First-principles data

[r2SCAN+U] monoclinic Na₂FeCl₂F₄ (C2/m): magnetization M = 0.0 Bohr magnetons per atom
[r²SCAN] Ca3Ni6PdPt2 (R-3m): magnetic polarization J = 0.19 T, P(EF) = -50 %